Simulation summary

Task: estimate the DFT (r2SCAN) result for the Ag3Mg2Sc2(10-11) surface (#166) (8.1 Å thick).
Answer: work function 3.51 eV

Task: estimate the DFT (PBEsol) result for the AlPdTiZn(110) surface (#216) (10.9 Å thick).
Answer: work function 4.52 eV